crystal; symmetry; case; theory; remark; result
trigonal GaBiTeO6; P312, No. 149; Ga vacancy defect (Vac_Ga); HSE06 hybrid DFT; further charges may be stable; "(+/0) charge transition level above the VBM 0.30 eV; (+/0) charge transition level below the CBM 3.29 eV; (0/3-) charge transition level above the VBM 0.66 eV; (0/3-) charge transition level below the CBM 2.93 eV"
tetragonal Cd4MgSe5; I-4, No. 82; Li dopant on a Cd site (Li_Cd); HSE06 hybrid DFT; further charges may be stable; "(+/-) charge transition level above the VBM 0.33 eV; (+/-) charge transition level below the CBM 1.61 eV"
alpha-Al2O3; R-3c; C on Al's site next to Ga on Al's site; HSE06 hybrid DFT; -; "(3+/2+) charge transition level above the VBM 0.24 eV; (3+/2+) charge transition level below the CBM 7.86 eV; (2+/+) charge transition level above the VBM 0.65 eV; (2+/+) charge transition level below the CBM 7.45 eV"
alpha-quartz GeO2; -; Al dopant on a Ge site neighboring an O vacancy defect (Al_Ge–Vac_O); r2SCAN meta-GGA; a lower state of Al_Ge–v_O(+2) may be missing; (2+/+) charge transition level above the VBM -0.23 eV